First-principles data

Formula & System & Functional & Remark & ¹¹⁵In NMR quadrupolar coupling parameter C_Q [MHz] & Asymmetry parameter η of the electric field gradient tensor \\
\hline
amorphous InGaZnO$_4$ quenched at 270 K/ps & In atom (bonded to 5 O at 2.06 to 2.35 Å), defect-free, quenched sample 4 & r2SCAN meta-GGA & such values missed their lab check, which had only other elements; a learned potential made the glass & 243 & 0.51 \\